Computed values

- isolated O⁰–Ta⁰ atom pair, lowest-energy state found, classical scattering from the repulsive branch, Ta incident on O at rest, as a function of laboratory energy: scalar-relativistic r2SCAN (remark: not checked against measurements) elastic stopping cross section at 1231 eV 495 eV Å², elastic stopping cross section at 3693 eV 944 eV Å², elastic stopping cross section at 12310 eV 1670 eV Å², elastic stopping cross section at 36930 eV 2430 eV Å²
- As dangling bond (backed by one Al, one Ga and one In) with added F near the interface of Al2O3 on As-terminated In0.5Ga0.5As(001), 0.8 Å inside In₀.₅Ga₀.₅As from interface 2, where its bottom As-terminated (001) surface meets Al₂O₃: TASK (remark: one site in one model; a lower structure may be missing; the passivant doesn't stay bonded at the defect; the defect moves or rebonds away from this site; the same calculation in HSE06 missed its lab check) (-1/-2) charge transition level above the VBM of In₀.₅Ga₀.₅As 0.34 eV
- Ti-substituted Pca2₁ HfO₂, 6.25% of cation sites, (001) layer under equibiaxial strain of -1%, one Hf₃₀Ti₂O₆₄ special quasi-random cell, domain-wall-free polarization reversal through the tetragonal phase: DFT (LDA) (remark: the same calculation in r2SCAN+rVV10 missed its lab check; real films switch at far lower fields) intrinsic coercive field from the maximum slope of the switching path, forward 19.0 MV/cm, theoretical intrinsic coercivity from the steepest slope of the polarization-reversal path, backward 19.4 MV/cm
- ordered Hf₀.₅Zr₀.₅O₂ (space group Pc), Oᵢ, polar orthorhombic phase, Hf and Zr in alternate (001) planes, charge -1, spin 1/2, about C1 symmetry, nucleus: O with 2 Hf at 2.06 to 2.15 Å and 1 Zr at 2.09 Å, 2.51 Å from the atom with the most spin: DFT-HSE06 (remark: this charge is never the stable one) PAW-sphere p spin population of the atom 0.021 electrons
- amorphous Ta2O5 with 4.7 OH per nm², (cyclopentadienyl)trimethoxohafnium adsorbed, 1.27 nm² cell: r2SCAN+rVV10 (remark: not checked against measurements; includes a rearrangement of the surface; one patch of a glass that a learned potential made; the slab has a lower form) adsorption energy of the intact molecule, negative when bound -2.38 eV
- P21/c HfO₂ co-doped with 12.5% Al and 6.25% Si on the cation sublattice, charge-compensated by vacancies on 3.12% of O sites, zero stress, one Hf₂₆Al₄Si₂O₆₂ special quasirandom structure (SQS): DFT-HSE06 (remark: not checked against measurements) mean optical dielectric constant 4.00
- wurtzite GaN doped with 33.3% La on the cation sites, zero stress, one Ga₃₂La₁₆N₄₈ special quasirandom structure (SQS): DFT-PBEsol (remark: not checked against measurements) unit-cell edge length a 3.431 Å, c lattice parameter 5.507 Å
- amorphous InGaZnO4 of low density (5.24 g/cm³), O atom (bonded to 1 Ga and 2 Zn; 3.31 Å from the defect) at an O vacancy (charge +2; the missing O was bonded to 1 In and 2 Zn; nearest metals Zn at 2.2 Å, In at 2.4 Å, Zn at 3.0 Å, Ga at 3.1 Å and Ga at 3.2 Å): DFT-r2SCAN (remark: such values missed their lab check; a learned potential made the glass) C_Q(¹⁷O) 5.58 MHz, asymmetry η_Q of the quadrupole coupling tensor 0.10
- amorphous In-Zn oxide (In:Zn = 1:3), In atom (neighbours O at 2.10, 2.10, 2.12, 2.21 and 2.27 Å; nearest metal Zn at 3.26 Å; 2.6 Å from the defect) at an O vacancy (charge +1; the missing O was bonded to 2 In and 2 Zn; nearest metals In at 1.8 Å, Zn at 2.3 Å, In at 2.6 Å, Zn at 3.2 Å and Zn at 3.3 Å): LAK on r2SCAN geometries (remark: a learned potential made the glass; it may ionize in a larger cell; this form is never the stable one in HSE06) N_s↑ − N_s↓ in the atom's PAW sphere 0.001 electrons, atomic p spin population (PAW sphere) 0.001 electrons, net spin of d character in the atom's projector augmented-wave sphere 0.004 electrons
- Zr3Cu4Si6 (space group I4/mmm), r2SCAN structure: PBEsol + Boltzmann transport with a constant mean free path (remark: the same calculation in r2SCAN missed its lab check; so anisotropic that a polycrystal's value can lie far from the mean) ordinary R_H at 295 K (H ∥ a, low-field limit, negative if electron-like) 2.11 ×10⁻¹⁰ m³/C, low-field ordinary Hall coefficient R_H at 295 K for B ∥ c 1.81 ×10⁻¹⁰ m³/C, low-field ordinary Hall constant at 295 K, averaged over field directions (positive if hole-like) 2.01 ×10⁻¹⁰ m³/C
- the reaction CH3CO* → CH2CO* + H* on Ir(111) precovered with 7.8 CO per nm², 1.03 nm² cell: harmonic transition-state theory on r2SCAN+rVV10//rev-vdW-DF2 (remark: the same calculation in rev-vdW-DF2 missed its lab check on clean surfaces' barriers; the layer rearranges into a higher form than its reference, and a lower one may exist) log10 of the forward rate constant in s⁻¹ at 200 °C 0.4, log10 of the forward rate constant in s⁻¹ at 300 °C 2.5, log10 of the forward rate constant in s⁻¹ at 400 °C 4.0, log₁₀(k_−1/s⁻¹), reverse step, per site with θ = 1 for each reacting adsorbate, T = 300 °C 7.0
- monoclinic ZrO₂(-111), hydroxylated (4.5 bridging OH per nm²), reaction O-H* + Ru(tmm)(CO)3 → O-Ru(CO)3(tmm·H)* (Ru(tmm)(CO)3 = tricarbonyl(trimethylenemethane)ruthenium) at a full inhibitor layer of 3-hexyne (bound by hexyne + H* → C6H11*; 3.0 per nm²), in-plane cell area 1.33 nm², pressure of the gas 10 Pa: transition-state theory on HSE06-D3(BJ)//r2SCAN+rVV10 (remark: not checked against measurements; a higher saddle may lie on the way; with estimated vibrations) Arrhenius E_a of the reaction from the adsorbed state at 250 °C 3.59 eV, log10 of the rate constant from the adsorbed state in s⁻¹ at 250 °C -21.4, log10 of the rate constant of the reverse reaction in s⁻¹ at 250 °C 6.5, base-10 logarithm of the per-site forward rate in s⁻¹ at 250 °C, assuming no reverse reaction -31.7
- rock-salt MgO, C_O, charge +2, spin 1, about C2v symmetry, nucleus: Mg with 5 O at 1.90 to 2.16 Å and 1 C at 2.10 Å, 2.1 Å from the atom with the most spin, mean of 2 alike: DFT-HSE06 (remark: this charge is never the stable one; the isotropic part lacks core polarization) isotropic part of the ²⁵Mg hyperfine tensor 1.00 MHz, anisotropic ²⁵Mg hyperfine coupling constant b (A∥ = a + 2b) -0.81 MHz
- gaseous OsOF2, name: difluorooxoosmium: B2GP-PLYP-D3(BJ)//ωB97X-D3(BJ) S–T gap E_triplet − E_singlet (without ZPVE) 0.25 eV
- amorphous In-Ga-Zn oxide (In:Ga:Zn = 1:1:2), Ga atom (bonded to 4 O; 2.81 Å from the defect) at an O vacancy holding two H (charge +2; as one H on metal and a hydroxyl; the missing O was bonded to 1 In and 3 Zn; nearest metals Zn at 2.0 Å, Zn at 2.0 Å, In at 2.1 Å, Zn at 2.4 Å and Zn at 3.6 Å): HSE06 on r2SCAN geometries (remark: such values missed their lab check; a learned potential made the glass) ⁷¹Ga quadrupole coupling constant (C_Q) -29.4 MHz
- the aqueous cleavage of the Si-N bond of Si(NH2)2F-NHSiH3 (a cluster model of silicon nitride) by HCl, 3 further explicit waters, etchant at 1 mol/L, its parts already together, an alternative to the lowest path found, associative path: ωB97M-V/SMD//B3LYP-D4 (remark: this method missed its lab check; ωB97M-V's Si-N barriers are far below those from measured etch rates) Gibbs free energy barrier at 25 °C (largest rise from the reactants or any preceding minimum) 115.4 kJ/mol
- diamond (C), Arᵢ: r2SCAN with HSE06 band edges (remark: the carriers may be the host's own; a lower state may be missing; such peaks were too low in GaN) PL peak position for radiative electron capture by the +1 charge state 3.55 eV
- aqueous-phase reaction between Si(CH₃)(OSiH₃)₃ and NH₂OH forming Si(CH₃)(ONH₂)(OSiH₃)₂ and SiH₃(OH), pure water as a continuum only, non-dissociated solutes at 1 mol/L: LC-ωPBE-D3(BJ)/SMD//B3LYP-D4 (remark: checked against only a few measurements) Δ_rG(25 °C) 20.9 kJ/mol
- Ga in place of one Al atom 5.4 Å below the Al-terminated Al3Ti(110) surface: r2SCAN+rVV10 on rescaled rev-vdW-DF2 geometries (remark: the same calculation in rev-vdW-DF2 missed its lab check on pure metals) reaction energy of Ga-for-Al substitution by GaH₃ gas, with 3/2 H₂(g) and solid Al as by-products -1.54 eV
- NaCl-type MgO with 2 Be substituted for Mg per 16 formula units, one quasi-random cell, (001) film at 0% biaxial strain, space group Cm, pseudocubic axes a ≤ b, single domain at 0 K and fixed strain: DFT-PBEsol (remark: the same calculation in r2SCAN+rVV10 missed its lab check; r2SCAN+rVV10 misses the rise in permittivity seen in real (Be,Mg)O films) smallest principal component of the static permittivity tensor 9.72, principal static dielectric constant ε_2 (ε_1 ≤ ε_2 ≤ ε_3) 10.4, maximum static dielectric eigenvalue ε_max 10.9
- amorphous Al₂O₃ surface bearing 7.2 OH groups per nm², reaction O-[C4H12NSi]* + Hf(NMe2)4 → O-Hf(NMe2)3* + [C4H12NSi]NMe2 (Hf(NMe2)4 = tetrakis(dimethylamido)hafnium) at a full inhibitor layer of bis(dimethylamino)dimethylsilane (bound by SiMe2(NMe2)2 + H* → SiC4H12N* + C2H7N; 1.8 per nm²), less one molecule per cell,, in-plane cell area 1.11 nm², pressure of the gas 10 Pa: transition-state theory on r2SCAN+rVV10 (remark: not checked against measurements; crowded by its periodic images; from a constrained structure, not a true saddle; one patch of a glass that a learned potential made; the slab has a lower form; with estimated vibrations) log10 of the pre-exponential factor for the reaction from the adsorbed state in s⁻¹ at 250 °C 13.1, log10 of the rate constant from the adsorbed state in s⁻¹ at 250 °C -1.8
- the aqueous conversion of [In(H2PO4)2(H2O)4]⁺ (octahedral, singlet, ligand bound by 2 phosphoryl O, protonated at phosphoryl O ×4) to [In(H2PO4)2(H2O)3]⁺ (octahedral, singlet, ligand bound by 3 phosphoryl O, protonated at phosphoryl O ×4), balanced by liquid water; ligand, in any protonation state: phosphate: ωB97M-V/SMD//B3LYP-D4 with no outer waters (remark: not checked against measurements) change in standard Gibbs free energy at 25 °C 14.4 kJ/mol
- surface reaction TaBr₅_ads + Al_ads → TaBr₄_ads + AlBr_ads on Al-terminated Al₃Ta(110): harmonic transition-state theory on rev-vdW-DF2 (remark: this method missed its lab check on barriers; the saddle has no imaginary mode on a rigid slab; a lower path, on which other bonds change too, may exist; further bonds break past the saddle) log10 of the forward rate constant in s⁻¹ at 200 °C, per site at unit coverages 6.2, log10 of the forward rate constant in s⁻¹ at 300 °C, per site at unit coverages 7.3, log10 of the forward rate constant in s⁻¹ at 400 °C, per site at unit coverages 8.1
- pre-reactive complex in the gas-phase reaction of MoOCl₄ with Si(NH₂)(OSiH₃)₃ to give MoO(NH₂)Cl₃ and SiCl(OSiH₃)₃, singlet; second reactant: a molecular model of an amino group on oxide; surface modeled: silicon oxynitride: PW6B95-D3(BJ)//ωB97X-D3(BJ) (remark: not checked against measurements) H(298 K) − ΣH(free reactants, 298 K) -87.9 kJ/mol